Computed values

| Formula | Case | Theory | Result |
|---|---|---|---|
| second transition state in the aqueous cleavage of the Si-Si bond of SiF-Si at a corner of a ten-atom cage cut from silicon and capped with H, as on a (111) face (a cluster model of silicon) by OH⁻ with N(CH3)4⁺ | 3 further explicit waters, etchant at 1 mol/L, its parts already together, associative path; at this point: Si-Si breaks and H transfer | ωB97M-V/SMD//B3LYP-D4 | IAO atomic charge at the Si centre 1.12 e; leaving Si atom charge (IAO) -0.15 e |
| third intermediate in the aqueous cleavage of the Si-Si bond of SiF3-SiH2F (a cluster model of silicon) by F⁻ | 3 further explicit waters, etchant at 1 mol/L, associative path; at this point: with the bond broken and a new group on the center | ωB97M-V/SMD//B3LYP-D4 | IAO atomic charge at the Si centre 2.08 e; leaving Si atom charge (IAO) 0.27 e; Wiberg bond index (WBI) for the new Si-O bond 0.60 |
| second intermediate in the aqueous cleavage of the Si-Si bond of Si(OH)3-Si(SiH3)3 (a cluster model of silicon) by HF | 3 further explicit waters, etchant at 1 mol/L, associative path; at this point: with the bond broken and a new group on the center | ωB97M-V/SMD//B3LYP-D4 | IAO atomic charge at the Si centre 2.00 e; leaving Si atom charge (IAO) -0.55 e; Wiberg bond index (WBI) for the new Si-F bond 0.62 |